{"compound": "gaseous (bis(trimethylsilyl)amido)diethylindium (InEt2(hmds))", "system": "In atom (bonded to N and 2 C), isolated molecule", "method": "HSE06 ΔSCF on r²SCAN+rVV10 geometries", "remark": "its lab check passed, but lacked some of these elements; its calibration, in a metal, may not carry over", "core-level In 3d5/2 binding energy (from the vacuum level, calibrated to one measured line) [eV]": 450.27}
{"compound": "bare (-111) surface of monoclinic HfO2", "system": "reaction SiMe2(NMe2)2 → SiMe2(NMe2)* + NMe2* (dissociative adsorption), lateral cell area of 1.31 nm²", "method": "r²SCAN+rVV10", "length of the new Si-O bond in the product [Å]": 1.65, "length of the new N-Hf bond in the product [Å]": 2.12}
{"compound": "gaseous HfMeF", "system": "name: fluoro(methyl)hafnium", "method": "binary-encounter-Bethe (BEB) theory on Hartree-Fock orbitals with an ωB97M-V threshold", "remark": "not checked against measurements; Hartree-Fock's electronic state may differ from DFT's; the spin-orbit correction may lower a closed shell slightly too much", "peak total electron-impact ionization cross section [Å²]": 8.99, "electron energy at the peak of the ionization cross section [eV]": 68}
{"compound": "AlSb", "space_group": "F-43m, cubic", "system": "As_Sb, 1 × 10²⁰ neutral defects per cubic centimeter", "method": "PBEsol (partly with r²SCAN force constants) + T-matrix and Boltzmann transport", "remark": "the same calculation in r2SCAN missed its lab check", "lattice thermal conductivity at 200 K [W/(m K)]": 47.0, "lattice thermal conductivity at 400 K [W/(m K)]": 22.8, "lattice thermal conductivity at 600 K [W/(m K)]": 14.5}